Computed values

compound, symmetry, case, theory, result, observed
ordered NbMoS0.5Se3.5, "P3m1, no. 156", (0001)-plane biaxial strain: +1%, GFN1-xTB (tight binding), calculated E_gap 0.00 eV, -
mercurous iodide, "P6_3mc, no. 186", -, rev-vdW-DF2, ΔE (vs. I4/mmm phase) 262.9 meV atom⁻¹, -
PdPb2, "I4/mcm, no. 140", (001)-plane biaxial strain: +3%, r2SCAN, cell length a 7.146 Å; cell parameter along the c axis 5.754 Å; density ρ 11.77 g/cm^3; mean NN distance 2.984 Å; distance from palladium to the closest atom in its first coordination shell 2.877 Å; maximum first-shell bond length around palladium 3.038 Å, "unstrained PdPb2 (CuAl2 type, I4/mcm): a = 6.849, c = 5.833 Å (X-ray diffraction)"
Zn2HfSnO6, R3, +1% biaxial strain in the (0001) plane, MACE-MPA-0 (machine-learned potential), E(ε) − E(0) 2.406 meV atom⁻¹; mean in-plane stress (negative in compression) 3.204 GPa, -